InGa2BAs4 [P3m1] by DFT-PBEsol → density of states N(E) averaged over approximately E_F ± 0.2 eV 0.069 states/eV per atom
ordered Hf0.75Ti0.25N [Pmm2], -0.75% uniaxial strain parallel to [001] by vdW-DF (remark: doubtful) → density of states N(E) averaged over approximately E_F ± 0.2 eV 0.290 states/eV per atom
Ir2Si [P6_3/mmc], constrained to the Pt2Si lattice by DFT-PBEsol → density of states N(E) averaged over approximately E_F ± 0.2 eV 0.918 states/eV per atom
FePdB2 [Amm2], (001) plane strained biaxially by +2.4%, remaining dimensions unchanged by DFT-PBE → density of states N(E) averaged over approximately E_F ± 0.2 eV 0.417 states/eV per atom, Fermi-surface average of v_F 3.381 10⁵ m/s, spin polarization around the Fermi energy -23.67 %, largest local spin magnetic moment μ_spin 1.641 μ_B, direction-averaged in-plane stress σ_ip (positive for tension) 11.19 GPa
ordered CuS0.8Se0.2 [R3m] by vdW-DF-C09 → density of states N(E) averaged over approximately E_F ± 0.2 eV 0.791 states/eV per atom
YCuCoP2 [I-4m2] by PW91 → density of states N(E) averaged over approximately E_F ± 0.2 eV 0.343 states/eV per atom
MgRuP2 [R3m], pressurized to 3 GPa by DFT-PBEsol → density of states N(E) averaged over approximately E_F ± 0.2 eV 0.830 states/eV per atom, Fermi-surface average of v_F 3.542 10⁵ m/s
CrMoC [I-4m2] by r²SCAN+rVV10 → density of states N(E) averaged over approximately E_F ± 0.2 eV 0.624 states/eV per atom
B2 MgY [Pm-3m] by DFT-PBEsol → density of states N(E) averaged over approximately E_F ± 0.2 eV 1.248 states/eV per atom, Fermi-surface average of v_F 2.874 10⁵ m/s
WRu2 [P-3m1] by DFT-PBE → density of states N(E) averaged over approximately E_F ± 0.2 eV 0.964 states/eV per atom, Fermi-surface average of v_F 3.664 10⁵ m/s, isotropic shear modulus μ (Hill approximation) 82.13 GPa, Young's modulus (Voigt–Reuss–Hill average) 225.0 GPa, elastic stiffness coefficient c11 491.9 GPa, elastic stiffness coefficient c12 255.5 GPa
TiV2 [Fd-3m], +0.75% uniaxial strain parallel to [111] by optB88-vdW → density of states N(E) averaged over approximately E_F ± 0.2 eV 2.529 states/eV per atom
Mo4FeCoB4 [P4/m], +2% (110) biaxial strain by revPBE → density of states N(E) averaged over approximately E_F ± 0.2 eV 0.577 states/eV per atom, spin polarization around the Fermi energy -10.61 %, largest local spin magnetic moment μ_spin 1.955 μ_B
Ti [Im-3m] by LDA+SOC → density of states N(E) averaged over approximately E_F ± 0.2 eV 2.287 states/eV per atom, Fermi-surface average of v_F 3.003 10⁵ m/s
AuMg4As3 [P-6m2] by revPBE → density of states N(E) averaged over approximately E_F ± 0.2 eV 0.288 states/eV per atom
TiWO4 [Cmmm], constrained to the TiVO4 lattice by DFT-r2SCAN → density of states N(E) averaged over approximately E_F ± 0.2 eV 0.602 states/eV per atom
Se [Pmma], -3% (001) biaxial strain by PBE+D3(BJ) → density of states N(E) averaged over approximately E_F ± 0.2 eV 0.433 states/eV per atom, Fermi-surface average of v_F 10.91 10⁵ m/s, direction-averaged in-plane stress σ_ip (positive for tension) -3.144 GPa